When neutral interstitial sulfur in RbAlS2 (space group C2) (32-atom host supercell) is calculated with PBEsol, the maximum atomic displacement in the host lattice is 2.463 angstrom.
When a neutral Se interstitial in Re2SeTe3 (space group P-1) (36-atom cell) is calculated with r2SCAN+rVV10, the maximum atomic displacement in the host lattice is 0.283 angstrom.
We ran r2SCAN on a neutral Cl vacancy (6-fold site) in CsCl2 (space group I4/mmm) (30-atom cell) and found that its maximum atomic displacement in the host lattice is 0.922 angstrom.
When a neutral vacancy on the palladium sublattice (site 1 of 2) in Pd2SnTe3Se3 (space group Cm) (27-atom host supercell) is calculated with PBEsol, the maximum atomic displacement in the host lattice is 0.512 angstrom.
When the neutral fluorine interstitial in CeTi2O6 (space group P-31m) (27-atom host supercell) is calculated with PBEsol, the maximum atomic displacement in the host lattice is 1.345 angstrom.
We ran r2SCAN on a neutral Ru vacancy in CaRu2Zn2B (space group P4/mmm) (24-atom cell) and found that its maximum atomic displacement in the host lattice is 0.147 angstrom.
We ran r2SCAN on a neutral Zn vacancy (next to 1 Co, 1 Mg and 12 Zn) in MgCoZn11 (space group P-1) (26-atom cell) and found that its maximum atomic displacement in the host lattice is 2.166 angstrom.
When the neutral oxygen interstitial in Zr4SnPN2 (space group P-6m2) (32-atom host supercell) is calculated with r2SCAN, the maximum atomic displacement in the host lattice is 0.221 angstrom.
When neutral interstitial silver in Ag5Cu2 (space group C2/m) (35-atom host supercell) is calculated with r2SCAN (remark: doubtful: a label or description may not fit the structure that was computed), the maximum atomic displacement in the host lattice is 3.001 angstrom.
We ran r2SCAN on the neutral neon interstitial in Ca2IrPt3Al4 (space group P-4m2) (30-atom host supercell) and found that its maximum atomic displacement in the host lattice is 0.251 angstrom.
We ran r2SCAN on a neutral Sn interstitial in CaIrSn3 (space group I4mm) (25-atom cell) and found that its maximum atomic displacement in the host lattice is 0.707 angstrom.
When a neutral Sn vacancy in Ca3AuSn3Ge2 (space group P31m) (27-atom cell) is calculated with r2SCAN, the maximum atomic displacement in the host lattice is 0.220 angstrom.
We ran r2SCAN on the neutral copper interstitial in Ba2TaAs3 (space group Cmcm) (24-atom host supercell) and found that its maximum atomic displacement in the host lattice is 0.259 angstrom.
When a neutral H interstitial in Ca2Mg5Y (space group I4/mmm) (32-atom cell) is calculated with r2SCAN, the maximum atomic displacement in the host lattice is 0.094 angstrom.
We ran r2SCAN+rVV10 on the neutral fluorine interstitial in SnPt3Se8 (space group C2/m) (24-atom host supercell) and found that its maximum atomic displacement in the host lattice is 0.359 angstrom.
When a neutral titanium-on-tantalum antisite defect (site 1 of 3) in Ti5Ta5W2 (space group C2/m) (36-atom host supercell) is calculated with r2SCAN, the maximum atomic displacement in the host lattice is 0.028 angstrom.